DFT results

Al₇BN₈ (space group #8), gold dopant on an aluminum site (Au(Al)), an ordered alloy, on the 4b site with 4 N neighbours at a mean 1.90 Å by HSE06 → distance from the Au atom to its nearest neighbour, N (charge -1) 2.09 Å, displacement of the Au atom from the lattice site (charge -1) 0.40 Å, distance from the Au atom to its nearest neighbour, N (charge -2) 2.09 Å, displacement of the Au atom from the lattice site (charge -2) 0.50 Å
Ru₂Al₃ (space group #139), interstitial sulfur (Sᵢ) diffusion by r²SCAN+rVV10 on rescaled r²SCAN geometries (remark: not checked against measurements) → migration barrier for diffusion within the (001) plane (without zero-point energy) 2.36 eV, migration barrier for diffusion within the (001) plane (with zero-point energy from r2SCAN) 2.35 eV
a-In–Ga–Zn–O with cation ratio In:Ga:Zn = 5:1:3, Ga atom (bonded to 4 O at 1.79 to 1.94 Å), defect-free, quenched sample 5 by r2SCAN (remark: such values missed their lab check; a learned potential made the glass; the sign means little, as η is near 1) → quadrupole coupling C_Q of ⁷¹Ga -20.3 MHz, field-gradient asymmetry η 0.96
Ir (iridium) (space group #225), pair of substitutional titanium (replacing iridium) and interstitial hydrogen atoms, 108-site supercell, 1.85 Å apart, sharing 3 host neighbours, H beside 3 Ir by r2SCAN (remark: not checked against measurements) → binding energy (positive if they attract) 0.059 eV
bare (0001) surface of hexagonal La₂O₃, etch step *OH + *OH → *O + H2O(g) (H2O forming from OH and a neighbouring OH; once the site has reacted with 2 HF), 1.20 nm² cell by HSE06-D3(BJ)//r²SCAN+rVV10 (remark: other bonds change too; the saddle covers only a later part of the step) → calculated gap of the thin slab with its surface states (at the transition state) 5.29 eV
AbBcBbA BcCaCcB → AbBcBbA CaAbAaC interlayer slide in parallel bilayer WSi₂N₄, at -4% biaxial strain, sites lettered from the bottom, anions in capitals by optB86b-vdW (remark: the same calculation in r2SCAN+rVV10 missed its lab check) → width of a shear domain wall (Frenkel-Kontorova model) 8.68 nm
HfZrO₄ (HZO) (space group #7), yttrium–yttrium defect pair (Y(Hf)–Y(Zr)), polar orthorhombic phase, Hf and Zr in alternate (001) planes, charge 0, atom: Y with 8 O at 2.15 to 3.03 Å, part of the defect by PBEsol ΔSCF on r²SCAN geometries (remark: such values missed their lab check, which had only other elements) → core-level Y 3d binding-energy shift (relative to Y on Hf's site at charge -1) 0.12 eV
Ta5N6 (space group P63/mcm), nitrogen-site gold by r2SCAN → Bader charge of Au -0.42 e, magnetic moment of Au 0 μB, relaxation volume 9.5 Å³, shortest Au-N distance 2.35 Å, shortest Au-Ta distance 2.59 Å
SiH4 adsorbed on Si-terminated IrSi(011) (axes b < a < c) precovered with 4.4 PF3 per nm², 1.57 nm² cell by optB88-vdW//rev-vdW-DF2 (remark: the same calculation in rev-vdW-DF2 missed its lab check on clean surfaces; an adsorbed state may be short-lived) → change in adsorption energy from the clean surface (positive if weaker) -0.07 eV
NH₂ on an initially clean (110) surface of IrO₂, coverage 0.83 per nm², intact by r²SCAN+rVV10 (remark: the thin slab distorts) → net Bader charge on the adsorbate -0.11 e, work function change on adsorption -0.40 eV, magnitude of the adsorbate's Hirshfeld spin moment 0.39 μB
amorphous In-Zn mixed oxide with a molar In-to-Zn ratio of 1:3, In atom (bonded to 5 O; 1.96 Å from the defect) at an O vacancy (charge +2; the missing O was bonded to 3 In and 1 Zn; nearest metals In at 2.0 Å, Zn at 2.3 Å, In at 2.4 Å, In at 2.7 Å and In at 3.5 Å) by r2SCAN (remark: such values missed their lab check, which had only other elements; a learned potential made the glass; includes a lasting rearrangement of the glass) → quadrupole coupling C_Q of ¹¹⁵In 261 MHz, field-gradient asymmetry η 0.28
third transition state in the aqueous cleavage of the Si-Si bond of SiH2-Si on an edge of a ten-atom cage cut from silicon and capped with H, as on a (100) face (a cluster model of silicon) by F⁻ with NH4⁺, 3 further explicit waters, etchant at 1 mol/L, its parts already together, associative path; at this point: Si-O forms and H transfer by B3LYP-D4/C-PCM → Si-Si distance (bond to the leaving group) 4.362 Å, magnitude of the imaginary frequency 1012 cm-1, Si-O distance (forming bond) 1.912 Å, angle between the forming bond and the bond to the leaving group 38 degrees